First-principles data

Formula  Space group  Case  Theory  Remark  Highest-frequency Γ mode without LO–TO splitting [cm-1]
BaSrZnTeO6  Cm  -  r2SCAN  without LO-TO splitting  724
MgHfAu2  Fm-3m  on the lattice of MgHfPd2  HSE06  without LO-TO splitting  275
rhombohedral FrScSe₂  R3̄m  same cell size and shape as FrLuSe₂  r2SCAN  without LO-TO splitting  247
Tl3H2F  I4/mmm  on the lattice of K3H2F  SevenNet-0 (machine-learned potential)  without LO-TO splitting  955